Simulation summary

DFT (r2SCAN) gives Ba₅MgAg₂ (I4/mcm, #140) a Mg local moment of 0.19 μB.
DFT (r2SCAN) predicts that La₂Fe₅B₄ (Fmmm, #69) has a La local moment of -0.06 μB.
r²SCAN+rVV10 predicts that K4PaPu3S8 (R-3m) has a Pa local moment of 1.02 μB and a Pu local moment of 4.92 μB.
DFT (r2SCAN) predicts that Mn₆CoRh (P4/mmm, #123) has a Co local moment of 1.46 μB and a Rh local moment of 0.30 μB.
DFT (r2SCAN) predicts that Ti3CoAl3Ge2 (P-62m) has a Ti local moment of 0.34 μB and a Co local moment of 0.73 μB.
r²SCAN+rVV10 predicts that ZrV₂Te₆ (C2/m, #12) has a Zr local moment of 0.07 μB and a V local moment of 1.73 μB.
DFT (r2SCAN) gives Hf2TiBi2 (Cmc21) a Ti local moment of 0.29 μB.
DFT (r2SCAN) gives CrCoIr₂ (Pmm2, #25) a Cr local moment of -2.24 μB and a Co local moment of 1.90 μB.
DFT (r2SCAN) predicts that La₂CuZnO₆ (R-3, #148) has a Cu local moment of 0.58 μB and an O local moment of 0.07 μB.
DFT (r2SCAN) gives Na5PuO6 (C2/m) a Pu local moment of 1.18 μB.
r²SCAN+U+rVV10 predicts that VO(SO4)·3H2O (P21/c) has a V local moment of 0.72 μB.
DFT (r2SCAN) gives Mg₂MnReN₄ (I-42m, #121) a Mn local moment of 3.65 μB and a Re local moment of -0.20 μB.